DFT results

Calculations on substitutional gallium on the tin site (site 1 of 2) in MoPd12Sn3 (P4/mmm) (substituted fraction x = 1/6) with PBEsol yield a substitution energy of 0.02 eV.

With r²SCAN, we obtain for substitutional germanium on the cadmium site in zincblende CdSe (substituted fraction x = 1/16) a substitution energy of 1.88 eV.

With HSE06, we obtain for substitutional lead on the sodium site (site 1 of 2) in Na2AcYSe4 (P2/m) (substituted fraction x = 1/8) a substitution energy of 2.71 eV.

Calculations on Pt substituting for Al in NbRu2Al (Fm-3m) (1 in 8) with r2SCAN+rVV10 yield a substitution energy of 2.74 eV.

Calculations on substitutional magnesium on the zinc site (site 1 of 2) in Cd2Hg3Zn3S8 (P-4) (substituted fraction x = 1/6) with LDA (remark: doubtful: it includes the strain energy of another functional's geometry) yield a substitution energy of -1.23 eV.

Calculations on substitutional nickel on the zinc site (12-fold site) in C14 TiZn2 (P63/mmc) (substituted fraction x = 1/24) with r²SCAN yield a substitution energy of -0.10 eV.

Calculations on substitutional oxygen on the carbon site in Ta2Mo2CN (P-3m1) (substituted fraction x = 1/4) with PBEsol yield a substitution energy of -0.96 eV.

With OFR2, we obtain for substitutional arsenic on the selenium site (site 2 of 3) in MgCd7Se6Te2 (C2) (substituted fraction x = 1/18) (remark: doubtful: it includes the strain energy of another functional's geometry) a substitution energy of 2.26 eV.

With PBEsol, we obtain for substitutional carbon on the silicon site in ordered Sn0.125Ge0.625Si0.25 (Amm2) (substituted fraction x = 1/8) a substitution energy of 2.21 eV.

With optPBE-vdW, we obtain for substitutional silver on the copper site in TiNb3Co7Cu (R3m) (substituted fraction x = 1/4) (remark: doubtful: it includes the strain energy of another functional's geometry) a substitution energy of 1.40 eV.

With r²SCAN, we obtain for substitutional lithium on the copper site in Sc3Cu (Pnma) (substituted fraction x = 1/8) a substitution energy of 1.32 eV.

With MS-B86bl, we obtain for Cd substituting for Hg (site 2 of 3) in Hg3Zn2Se5 (Cm) (1 in 9) (remark: doubtful: it includes the strain energy of another functional's geometry) a substitution energy of -0.75 eV.

Calculations on substitutional tellurium on the sulfur site (site 4 of 4) in TaPt3S4Se4 (P3m1) (substituted fraction x = 1/12) with MS1 (remark: doubtful: it includes the strain energy of another functional's geometry) yield a substitution energy of 0.91 eV.

Calculations on substitutional lead on the sodium site in Na2AgP (Cmcm) (substituted fraction x = 1/16) with HSE06 (remark: doubtful: it includes the strain energy of another functional's geometry) yield a substitution energy of 1.67 eV.

With HSE06, we obtain for substitutional aluminum on the magnesium site (site 2 of 2) in ordered Mg0.625Zn0.375O (I4/mmm) (substituted fraction x = 1/10) a substitution energy of 1.78 eV.

With r²SCAN, we obtain for substitutional silicon on the antimony site in La3SbO3 (P-1) (substituted fraction x = 1/4) (remark: doubtful) a substitution energy of 2.14 eV.